First-principles data

Task: estimate the r2SCAN+rVV10 result for a neutral P atom on C's site in clean 2×1-reconstructed diamond(001) (1.01 nm² supercell) (remark: a carrier lies partly on the slab's underside; the reference's carrier lies at the surface, so it depends on that one's depth).
Answer: mean length of the P atom's bonds to the host (in the third atomic layer (between the dimer rows)) 1.73 Å, mean length of the P atom's bonds to the host (in the fourth atomic layer (between the dimer rows)) 1.73 Å and mean length of the P atom's bonds to the host (in the sixth atomic layer) 1.69 Å

Q: What does r2SCAN+rVV10 give for a neutral P atom on Sb's site in clean AlSb (110) (1.61 nm² supercell)?
A: The mean length of the P atom's bonds to the host (in the top atomic layer) is 2.35 Å, the mean length of the P atom's bonds to the host (in the second atomic layer) is 2.42 Å, the mean length of the P atom's bonds to the host (in the third atomic layer) is 2.45 Å, the mean length of the P atom's bonds to the host (in the fourth atomic layer) is 2.44 Å and the mean length of the P atom's bonds to the host (in the sixth atomic layer) is 2.44 Å.